Computed values

AlGaMgSe2TeS (P1, triclinic), P1 ordered phase, 100% dissimilar pairs by PET-MAD-S 1.6 (machine-learned potential) → cell volume per atom 26.4 Å3/atom
CoFe3N4 (P-43m, cubic) by DFT-r2SCAN (remark: doubtful: two programs disagree under PBEsol) → n(589 nm) 2.965, k at 589 nm 4.505, k at 193 nm 1.716
Ga2CS (I-42d, tetragonal), with the lattice vectors of Al2CS by DFT (LDA) → hole effective mass (harmonic mean over directions) 0.337 m_0
CdAl7Ir2Sr2 (P2/m, monoclinic) by DFT-PBEsol → average DOS within approximately ±0.4 eV of the Fermi level 0.388 states/eV per atom, VRH shear modulus G 42.34 GPa, VRH Young's modulus 106.4 GPa, Poisson's ratio νH in the Hill approximation 0.257, longitudinal sound velocity vl (polycrystalline) 4.668 km/s, transverse sound velocity vt of the polycrystalline aggregate 2.670 km/s
PdFeSb (P4/nmm, tetragonal), ↑↓↑↓ spin order by DFT-PBEsol → average DOS within approximately ±0.4 eV of the Fermi level 1.080 states/eV per atom, largest single-site spin moment (m_max) 2.303 μB, energy difference E − E(ferromagnetic start) 200.8 meV per Fe atom
cadmium diarsenide (CdAs2) (Pna21, orthorhombic) by DFT-HSE06 → formation energy from the elements -0.16 eV atom⁻¹ [observed: CdAs2 (tetragonal, I4122): formation enthalpy -17.5 kJ/mol, or -0.0605 eV/atom (298 K)]
YSc3N2 (P63/mmc, hexagonal), (0001) plane strained biaxially by +1.2% by DFT-PBEsol → cell volume per atom 16.7 Å3/atom
ScAuO2 (R-3m, rhombohedral) by PBEsol+U → calculated band gap Eg 1.81 eV
Pd5Co2Sn (I4/mmm) by DFT-HSE06 → net spin moment 0.64 Bohr magnetons per atom
Co6Nb4Ta3 (R-3m, rhombohedral), +1.5% biaxial strain parallel to (0001), zero out-of-plane strain by DFT-PBEsol → average DOS within approximately ±0.4 eV of the Fermi level 1.066 states/eV per atom, strain energy Es 9.542 meV per atom, avg. in-plane stress (+ = tension) 7.622 GPa
CaSrS2O8 (R-3, rhombohedral) by DFT-r2SCAN → Debye characteristic temperature from elastic data 409.8 K
LuFeNS (P4/mmm) by LDA+U (remark: not the ground state) → net spin moment 1.00 Bohr magnetons per atom